First-principles data

solution-phase reaction HF + Sn(OH)(OSnOH) → SnF(OH) + Sn(OH)2 (solvent: water), pure water as a continuum only, non-dissociated solutes at 1 mol/L by ωB97M-V/SMD//B3LYP-D4 (remark: checked against only a few measurements; the continuum hydrates HF too weakly) => Gibbs free energy change for the reaction at 25 °C -56.8 kJ/mol, electronic reaction energy ΔE -45.4 kJ/mol
AuAl2 in Fm-3m, interstitial Br (Br_i) diffusion, HBr/H2 atmosphere at 1 bar per gas, treated as a dilute solid solution with no compound precipitation by r²SCAN + harmonic transition-state theory (remark: not checked against measurements; the lowest interstitial has a host atom off its site, which may take a high barrier to reach; in the undisturbed crystal it would dissolve less, bind to vacancies much more strongly and perhaps move faster; the barrier differs much at the rougher settings that chose the path; reaching this path from the most stable site may cost more) => log10 permeability in atoms/(m·s) at 100 °C -40.7, log10 permeability in atoms/(m·s) at 400 °C -14.9, log10 permeability in atoms/(m·s) at 800 °C -2.8
CH3CH2CH2CH2* → CH3CH2CH2CH* + H*, Al/Cu-terminated η2-CuAl(001), axes b < c < a by r²SCAN+rVV10//rev-vdW-DF2 (remark: not checked against measurements) => reaction energy at infinite separation of the adsorbed species 0.72 eV
reaction Ru(dmpd)2* + H* → Ru(dmpd)* + Hdmpd* on Ru(0001) precovered with 10.1 H per nm², 1.59 nm² cell, Hdmpd: 2,4-dimethyl-1,3-pentadiene, dmpd: 2,4-dimethylpentadienyl by harmonic transition-state theory on optB88-vdW//rev-vdW-DF2 (remark: the same calculation in rev-vdW-DF2 missed its lab check on clean surfaces' barriers; the barrier may be far too high, as the path may not begin at the reactant's lowest pose; the layer rearranges into a higher form than its reference, and a lower one may exist; the search may have missed a lower arrangement of the layer; the path may rise further; a lower path may have been missed; only an estimate, as no saddle converged; may be too fast, as any rise to the separated fragments isn't counted) => log10 of the forward rate constant in site⁻¹ s⁻¹ at 200 °C and unit coverages -1.1, log10 of the forward rate constant in site⁻¹ s⁻¹ at 300 °C and unit coverages 1.2, log10 of the forward rate constant in site⁻¹ s⁻¹ at 400 °C and unit coverages 2.8
gaseous SnMeCl3, name: trichloro(methyl)tin by G0W0@ωB97X-D3(BJ)//ωB97X-D3(BJ) (remark: not checked against measurements) => binding energy of the occupied level numbered 2 from the HOMO, degenerate sets counted once 11.9 eV, binding energy of the occupied level numbered 3 from the HOMO, degenerate sets counted once 12.3 eV, binding energy of the occupied level numbered 4 from the HOMO, degenerate sets counted once 13.3 eV, binding energy of the occupied level numbered 5 from the HOMO, degenerate sets counted once 13.6 eV, binding energy of the occupied level numbered 6 from the HOMO, degenerate sets counted once 15.5 eV, binding energy of the occupied level numbered 7 from the HOMO, degenerate sets counted once 17.0 eV
2H-WSe2, (Ta_W–H_i) defect complex, 2H polytype, at the measured lattice, charge 0, C2v symmetry, local vibrational mode: the highest of 3 by DFT-HSE06 => harmonic vibrational frequency 1420 1/cm
orthorhombic Sb2Se3 in Pnma, Pd_i by DD-RSH-CAM (remark: a lower state may be missing; a further charge may be stable; this method missed its lab check) => q_min (lowest stable charge state) -2 e
Hf(OiPr)4 adsorbed on Si0.5Ge0.5(100)-(2×1), with one H on each dimer atom, molecularly adsorbed at 0.41 per nm² by r²SCAN+rVV10 (remark: one random arrangement of the alloy; at best metastable, as a reacted form is lower in r2SCAN+rVV10) => closest nonbonded contact between adsorbate Hf and surface H 3.40 angstrom, largest Hf-O bond length change, adsorbed minus free molecule 0.018 angstrom
fivefold site on the (01-12) surface of GaF3, reaction Ga(C2H5)3* → Ga vacancy + Ga(C2H5)3(g) at a top Ga atom (originally bonded to 5 F), 2.01 nm^2 surface supercell by ωB97M-V//r²SCAN+rVV10 (remark: not checked against measurements; a state may be metastable) => energy to desorb the etch product 2.24 eV
atomic H adsorbed on Si-terminated tetragonal MoSi2(112) precovered with 9.7 CO per nm², cell cross-section 1.24 nm^2 by optB88-vdW//rev-vdW-DF2 (remark: the same calculation in rev-vdW-DF2 missed its lab check on clean surfaces; the surface itself rearranges; the layer rearranges into a lower form than its reference; may include a further rebuilding of the surface) => formation energy referenced to gas-phase H2 1.89 eV, E_ads − E_ads(clean surface), positive if weaker 2.42 eV
Ni_i in amorphous Ta2O5, 0 charge state, average over supercells by PBEsol on r²SCAN geometries (remark: not checked against measurements; a learned potential made the glass) => migration barrier over 10 Å from the lowest-energy site 0.92 eV
wurtzite-structure AlN with 6.25% cation-site occupancy by zirconium and 2.08% charge-compensating metal-site vacancies, (0001) epitaxial film, +1% biaxial strain, alloy modeled by one Al44Zr3N48 SQS, polarization reversal of 48 formula units along the lowest path found without constraints by DFT (LDA) (remark: not checked against measurements) => ferroelectric switching barrier 74.7 meV per formula unit